{"formula": "orthorhombic Ni5Pd3CoFe3", "sg": "Pmm2, orthorhombic", "xc": "EAM (force field)", "incompressibility [GPa]": 151}
{"formula": "cubic PtIr3", "sg": "Pm-3m, cubic", "case": "on the lattice of Ni3Pt", "xc": "DFT-PBEsol", "incompressibility [GPa]": 896}